First-principles data

Mg-Ag-Cd compound Mg<sub>6</sub>Ag<sub>3</sub>Cd (P2<sub>1</sub>/m), (10-2) surface plane; r²SCAN; work function 4.0 eV
Ni2Ga2Ge (P-3m1), (01-12) surface, no spin; PBEsol; work function 4.8 eV
scandium platinum antimonide (ScPt<sub>6</sub>Sb) (P4/mmm), (001) surface plane; r²SCAN+rVV10; work function 4.5 eV
hafnium vanadium carbide (Hf<sub>2</sub>V<sub>2</sub>C<sub>3</sub>) (C2/m), (201) surface plane; r²SCAN; work function 3.8 eV
Nb-Ga-Sn compound Nb<sub>5</sub>GaSn<sub>2</sub> (I4/mcm), (211) surface plane; r²SCAN; work function 3.8 eV
dysprosium ruthenium telluride (Dy<sub>4</sub>RuTe) (Pnma), (102) surface plane; r²SCAN; work function 3.3 eV
Ir-Pd compound Ir<sub>2</sub>Pd (Immm), (015) surface plane; r²SCAN; work function 5.3 eV
Nb-W compound Nb<sub>3</sub>W (Fm-3m), (111) surface plane; r²SCAN+rVV10; work function 3.9 eV
Ti-Os compound Ti<sub>5</sub>Os (Cmmm), (131) surface plane; r²SCAN; work function 4.3 eV
Cu2Au3 (I4/mmm), (107) surface; r²SCAN; work function 5.0 eV
scandium zirconium germanide (Sc<sub>2</sub>Zr<sub>3</sub>Ge<sub>4</sub>) (P2<sub>1</sub>/c), (001) surface plane; PBEsol; work function 3.7 eV
cobalt aluminum silicide (Co<sub>2</sub>Al<sub>2</sub>Si) (P-3m1), (11-20) surface plane, spin-unpolarized; r²SCAN; work function 4.8 eV
Ca2Rh3Si5 (C2/c), (010) surface; r²SCAN; work function 3.9 eV
CuAu I(101) slab; r²SCAN; work function 5.0 eV
HoTlIn (Cmmm), (110) surface; r²SCAN; work function 4.0 eV
Sm-Ni-Zn compound SmNiZn<sub>2</sub> (Cmcm), (112) surface plane, spin-unpolarized; r²SCAN; work function 3.8 eV